First-principles data

When P_Ru substitutional defect in amorphous Ru₃₇Ta₃₇N₂₆ (site-averaged) is calculated with PBEsol on r2SCAN geometries (remark: not checked against measurements; a learned potential made the glass; only 1 site gave a value; sites were chosen for an easy hop of the host's atom), the binding energy of the solute–V_Ru pair at neighbouring sites (positive = bound) is 0.14 eV and the vacancy-assisted diffusion activation energy measured from the Ru self-diffusion value (difference of migration barriers, less the binding to the vacancy) is -0.06 eV.